orthorhombic In₄AlP₂Sb₃(010) in Imm2, film thickness 6.6 Å by HSE06 => theoretical energy gap 0.37 eV
tetragonal La₂Pt₃AgSn₄ in P4̄m2, Sn-site Bi (site 2 of 3), 1 of 16 replaced by r²SCAN+SOC => substitution energy E_sub 1.06 eV
rhombohedral BeHgS₂ in R3m by MACE-MPA-0 (machine-learned potential) => E_form -0.44 eV per atom
hexagonal Mn₃Cu₄Ge₂(101̄0) in P6̄2m, film thickness 12.0 Å by HISS => density of states within about 0.2 eV of the Fermi energy 0.259 states/eV per atom, spin polarization ratio near the Fermi energy -25.04 %, maximum local spin moment 4.396 μ_B
rhombohedral Cd₅HgSbSe₅ in R3, middle pair by r²SCAN+D3(BJ)-ATM (remark: doubtful: the reference from which the result counts may be unsound) => energy change ΔE on forming the pair from isolated defects -0.292 eV
PdPt2NiGe2 in P3m1, (11-20) surface, 6.0 Å film by HISS => density of states within about 0.2 eV of the Fermi energy 0.443 states/eV per atom
tetragonal RuSn₂ in I4/mcm by PBEsol => E_form -0.19 eV per atom
orthorhombic V₃WRu₂ in Cmmm by PBEsol => elastic-constant Debye temperature TD 463.6 K
monoclinic Ta₇Mo in P2/m, Ta-site W (site 2 of 4), 1 of 28 replaced by PET-OMat-S (machine-learned potential) => substitution energy E_sub -0.10 eV
tetragonal Ta₃Ni₂ in I4/mmm, neutral vacant Ta site (13-fold site), 25-atom cell, Ta-rich growth conditions by PET-OMat-S (machine-learned potential) => defect formation energy 3.25 eV
tetragonal ZrTiPd₂(110) in P4/mmm, film thickness 8.7 Å by LDA => electron work function 3.69 eV
monoclinic W₂Se₃Te in Pm by SOGGA (remark: doubtful: it includes the strain energy of another functional's geometry) => E_form -0.39 eV per atom
BaCu2GaS4 in I-42m, (100) surface, 9.5 Å film by r2SCAN (remark: doubtful: the cell's symmetry or starting geometry may have kept it from a lower structure) => density of states within about 0.2 eV of the Fermi energy 0.642 states/eV per atom
tetragonal YNiCuSi₂(100) in I4̄m2, film thickness 7.9 Å by PBEsol => electron work function 4.23 eV
tetragonal MoCu(110) in P4/mmm, film thickness 9.1 Å by r²SCAN+rVV10 (remark: doubtful: it includes the strain energy of another functional's geometry) => γ_surf 2.88 J/m²
monoclinic Mn₂GeBr₆ in C2/m, nanosheet, 1L by rVV10 => energy of cleavage 0.26 J/m²
orthorhombic Zr₂NiSi₃ in Fmmm, neutral vacant Zr site (next to 2 Ni and 10 Si), cell size N_atoms = 24 by MS-PBEl => density of states within about 0.4 eV of the Fermi energy 0.362 states/eV per atom
CaRhSi in P4/nmm, (100) surface, 14.3 Å film by HISS => electron work function 3.56 eV
Au7CuSn8 in P-3m1, neutral Au-on-Sn antisite (site 3 of 4), 48-atom cell by LDA => density of states within about 0.4 eV of the Fermi energy 0.346 states/eV per atom
ZrTaCoSi2 in I-4m2 by PET-OMat-S (machine-learned potential) => lowest q = 0 optical phonon frequency ν_opt (minus sign if imaginary) 95.67 cm⁻¹
monoclinic Hf₃TiC₂N₂ in C2/m, neutral vacant C site (next to 6 Hf), relative to the pure elements, supercell of 48 atoms by r2SCAN => defect formation energy 1.47 eV
CoPd3 in R-3m, (11-20) surface, 8.1 Å film by r2SCAN => magnetic moment per atom 0.78 Bohr magnetons per atom
tetragonal Cr₂Fe₅ in I4/mmm by PBEsol => unit-cell parameter a 2.817 Å, length of lattice vector c 19.29 Å, density 8.316 g/cm³, mean NN distance 2.419 Å, mean interatomic distance between chromium and its 8 nearest neighbouring atoms 2.415 Å
Sc2Co2Zn in Immm, (100) surface, 5.9 Å film by r2SCAN => density of states within about 0.2 eV of the Fermi energy 0.848 states/eV per atom
monoclinic MnPtSe₃S in Pm by r²SCAN+rVV10 => E_form -0.56 eV per atom
Al, slab cut parallel to the (001) plane, ~12 Å thick, outermost Al replaced by Cu by LDA => density of states within about 0.2 eV of the Fermi energy 0.368 states/eV per atom
rhombohedral Sb₃Te₂(112̄0) in R3̄m, film thickness 10.5 Å by r2SCAN => mean NN distance 2.884 Å, slab thickness d between the centres of the outermost atoms 8.422 Å, minimum atomic pair distance r_min 2.752 Å
orthorhombic Cd₃S₂Se in Immm by r2SCAN => unit-cell parameter a 3.908 Å, cell parameter along the b axis 5.539 Å, length of lattice vector c 11.74 Å
rhombohedral Cd₂Zn₃Te₅ in R3m, Te-site Se (site 4 of 5), 1 of 20 replaced by LDA (remark: doubtful: it includes the strain energy of another functional's geometry) => substitution energy E_sub -0.24 eV
cubic Pt₃O₄(111) in Pm3̄n, film thickness 4.8 Å by PBEsol => electron work function 5.43 eV
monoclinic Zr₃FeCu(110) in C2/m, film thickness 9.1 Å by PBEsol => electron work function 3.32 eV
rhombohedral Mg₂HfSnO₆ in R3, Hf-site vanadium, 1 of 4 replaced by HSE06 (remark: doubtful) => theoretical largest energy gap near the Fermi level 2.979 eV